Q: What does PBEsol give for Pd5AlI2 [I4/mmm]?
A: The resistivity of a square wire of width 8 nm at 300 K is 63.1 uOhm cm.

Q: What does PBEsol give for ScZr<sub>2</sub>Te<sub>4</sub> [C2/m]?
A: The resistivity of a square wire of width 8 nm at 300 K is 123.7 uOhm cm.